| crystal | space group | system | functional | remark | result |
|---|---|---|---|---|---|
| BaIn2Ir4Sn4 | I-42m | - | r2SCAN+D3(BJ) | - | formation energy -0.5 eV/atom |
| Ir7Rh2 | P-31m | (11-20) surface, 7.0 Å film | GGA-PBEsol | - | work function 5.3 eV |
| SSe4Sn4 | Cm | - | r²SCAN | - | formation energy -0.4 eV/atom |
| Ba4SrSn3O12 | Im-3m | neutral O vacancy (next to 1 Sn), 40-atom cell | HSE | doubtful: a missing or small moment may come from starting with too little spin, or none | density of states within about 0.4 eV of the Fermi level 0.588 states/eV per atom |
| Cd4STe4Zn | C2 | - | Stillinger-Weber (force field) | - | volume 31 Å³/atom |
| Sr2MgPt4Ga3 | P-4m2 | neutral Pt-on-Ga antisite (8-fold site), 40-atom cell, from the pure elements | PET-MAD-S 1.6 (machine-learned potential) | - | formation energy 0.4 eV |
| Lu2BiO2 | - | (101) film, about 7 Å thick (on the ordered crystal's own axes), with Y for the outermost Lu | HSE | doubtful | work function 2.6 eV |
| Br6LaRbTl2 | R3 | - | SevenNet-l3i5 (machine-learned potential) | - | bulk modulus 13 GPa |
| Mn4AlSnC2 | P-6m2 | (11-20) surface, 5.9 Å film | HSE | not the ground state; doubtful: it includes the strain energy of another functional's geometry | surface energy 1.3 J/m2 |
| Al2BP3 (100) surface | Imm2 | 5.4 Å film | mTASK | - | ionization energy 5.6 eV |
| Al2Co10Mo2NbTa | Imm2 | - | HISS | - | volume 12 Å³/atom |
| Fr2I4Sn | I4/mmm | - | TASK | - | calculated smallest direct gap 1.644 eV |